Calculated properties

Calculations on the reaction O-H* + HfCp(NMe2)3 → O-Hf(C5H5)(NMe2)2* + HNMe2 (HfCp(NMe2)3 = (cyclopentadienyl)tris(dimethylamido)hafnium) at a full inhibitor layer of butyl(dimethylamino)dimethylsilane (bound by SiMe2(nBu)(NMe2) + H* → SiC6H15* + C2H7N; 2.5 per nm²) on a-HfO2 with an OH site density of 6.7 sites/nm² (1.19 nm² supercell) with ωB97M-V//r2SCAN+rVV10 (remark: not checked against measurements; from a constrained structure, not a true saddle; one patch of a glass that a learned potential made) yield a transition-state energy (relative to the separated reactants) of 5.46 eV, an activation barrier (from the adsorbed state) of 6.34 eV and a shift of the transition-state energy by the inhibitor (inhibited less uninhibited surface, each at its best site) of 7.27 eV. Calculations on an ordered monolayer of the phosphonic acid C18H39O3P (R-PO(OH)2 → RPO3H* + H*, R = octadecyl, H* on a surface anion) on bare rutile SnO2(110) with optB88-vdW on rev-vdW-DF2 geometries (remark: this kind of calculation missed its lab check; sensitive to the slab's thickness; at one density or more, not every molecule is bonded to the surface; at one density or more, protons moved, so the layer isn't quite the equation's product; at one density or more, a proton has passed between the heads, so the equation gives their average form) yield a packing density with the lowest energy per molecule (out of 2.33, 3.11 and 4.66) of 2.33 molecules/nm². With transition-state theory on rev-vdW-DF2//r2SCAN+rVV10, we obtain for the reaction [C2H3O2]* + Mo(PhEt)2 → [C2H3O2]Mo(PhEt)* + PhEt (Mo(PhEt)2 = bis(ethylbenzene)molybdenum) at a full inhibitor layer of acetic acid (bound by AcOH + OH* → C2H3O2* + H2O; 5.4 per nm²) on a-Al2O3 with an OH site density of 7.2 sites/nm² (lateral cell area 1.11 nm², under 10 Pa of gas) (remark: not checked against measurements; an unconfirmed saddle; one patch of a glass that a learned potential made; the reference layer relaxed to a lower form; the slab has a lower form; with estimated vibrations) a log10 of the net rate per site in s⁻¹, ignoring competing reactions (150 °C) of -12.0, a log10 of the net rate per site in s⁻¹, ignoring competing reactions (250 °C) of -9.9 and a log10 of the net rate per site in s⁻¹, ignoring competing reactions (350 °C) of -8.5. With r2SCAN-D4//ωB97X-D3(BJ), we obtain for gaseous TiCl2(NEtMe) (name: dichloro(ethylmethylamido)titanium) (remark: not checked against measurements) a vertical ionization energy of 7.40 eV, an adiabatic ionization energy (the cation is rearranged) of 7.08 eV, a vertical electron affinity of 0.64 eV, an adiabatic electron affinity of 1.08 eV and an anion vertical detachment energy of 1.57 eV. Calculations on an O atom (bonded to 2 In, 1 Ga and 1 Zn; 3.50 Å from the defect) at interstitial H (charge -1; as a hydroxyl; nearest metals Zn at 2.6 Å, In at 2.7 Å, In at 2.7 Å, Ga at 3.0 Å and Ga at 3.3 Å) in low-density amorphous structure of InGaZnO4 at 5.24 grams per cubic centimetre with DFT-r2SCAN (remark: not checked against measurements; a learned potential made the glass; metals trap two of the electrons, and in HSE06 such forms are almost never as stable as charge +1; includes a lasting rearrangement of the glass; without the cell's charged background, about 0.2 eV higher per unit of positive charge; with the core hole its sign may differ) yield an initial-state O 1s binding-energy shift (relative to its element's mean in the defect-free film) of 0.34 eV and an initial-state O 1s binding-energy shift (relative to the same atom without the defect) of 0.13 eV. Calculations on the aqueous cleavage of the In-O bond of In(OH)2(H2O)-OZn(OH)(H2O)2 (a cluster model of an oxide of In, Ga, Zn or Sn, such as IGZO or ITO) by H3PO4 (3 further explicit waters, etchant at 1 mol/L, a path on which the metal first binds the new group) with r2SCAN-D4/SMD//B3LYP-D4 (remark: this method missed its lab check; in ωB97M-V/SMD it lies below a neighboring minimum, so is no barrier from that side; includes the metal's uptake of water; the metal may hold too few waters; forms with a further bridge, which can be much lower, were left out) yield a Gibbs energy of the second transition state relative to the separated reactants (H transfer, 25 °C) of -78.2 kJ/mol. Calculations on As on P's site in zinc-blende InP (F-43m) (neutral) with PBEsol (partly with r2SCAN force constants) + T-matrix and Boltzmann transport (remark: the same calculation in r2SCAN missed its lab check) yield a lattice thermal conductivity at 300 K (1e17 defects/cm³) of 51.1 W/(m K), a lattice thermal conductivity at 300 K (1e18 defects/cm³) of 50.7 W/(m K), a lattice thermal conductivity at 300 K (1e19 defects/cm³) of 47.3 W/(m K), a lattice thermal conductivity at 300 K (1e20 defects/cm³) of 34.4 W/(m K) and a lattice thermal conductivity at 300 K (1e21 defects/cm³) of 18.6 W/(m K). Calculations on *CH2C → *CHC + *H on Al3Ta(110) (Al-terminated) with rev-vdW-DF2 yield a C-H distance in the transition state (breaking bond) of 1.86 Å, a magnitude of the transition state's imaginary frequency (rigid slab) of 720 cm-1, a net Bader charge on the adsorbate in the transition state of -2.40 e and a zero-point correction to the forward barrier of -0.18 eV. Calculations on the reaction CH3N(CH3)CH2CH2NCH3* → CH3N(CH3)CH2CH2NCH2* + H* on Si-terminated CoSi2(111) with rev-vdW-DF2 (remark: this method missed its lab check) yield an activation barrier from the adsorbed reactant of 1.29 eV. With ωB97M-V//ωB97X-D3(BJ), we obtain for gaseous Mo(O)Et (name: ethyloxomolybdenum) a Mo 5s share of the orbital emptied by vertical ionization of 39 %, a Mo 4d share of the orbital emptied by vertical ionization of 33 %, a O 2p share of the orbital emptied by vertical ionization of 16 %, a share of the orbital emptied by vertical ionization that lies outside the free atoms' occupied shells of 9 % and a root-mean-square radius of the orbital emptied by vertical ionization of 1.7 Å. Calculations on Zr(NEtMe)4 adsorbed on Si(100)-(2×1), with one F on each dimer atom (not dissociated, surface concentration 0.42E14 cm-2) with HSE06-D3//r2SCAN+rVV10 (remark: not checked against measurements; partly dissociated, with a bond stretched by over 18%; at best metastable, as a reacted form is lower in r2SCAN+rVV10) yield an adsorption energy (negative if bound) of -1.53 eV. Calculations on a complex of a substitutional Cl impurity at the C site and the H interstitial in 4H-silicon carbide (4H polytype, charge +1, spin 1/2, on the quasi-cubic site of C, about C1 symmetry, nucleus: Si with 4 C at 1.87 to 1.90 Å, 3.31 Å from the atom with the most spin) with r2SCAN on HSE06 geometries (remark: the isotropic part lacks core polarization) yield an isotropic ²⁹Si hyperfine coupling a of -63.0 MHz and an axial ²⁹Si hyperfine coupling b (A∥ = a + 2b) of -2.59 MHz. Calculations on halite-type GaN with indium replacing 25% of the host cations (fully relaxed, single Ga36In12N48 SQS) with HSE06 on r2SCAN+rVV10 geometries (remark: this method missed its lab check) yield a calculated band gap (counting any defect levels) of 2.28 eV. With r2SCAN-D4//ωB97X-D3(BJ), we obtain for the gas-phase dissociative ionization e⁻ + BFBr2 → BFBr⁺ + Br + 2 e⁻ (remark: not checked against measurements) a thermochemical threshold energy at 0 K of 12.08 eV. With ωB97M-V//ωB97X-D3(BJ), we obtain for the gas-phase dissociation SnMe3(CH2SiMe3) → SnMe3 + CH2SiMe3 (remark: not checked against measurements) a bond dissociation energy at 0 K of 3.05 eV. With ωB97M-V//ωB97X-D3(BJ), we obtain for the gas-phase dissociation ZrEt⁺ (rearranged) → Zr + C2H5⁺ (remark: not checked against measurements; an atom's spin-orbit lowering may be too small) a dissociation energy at 0 K of 4.55 eV.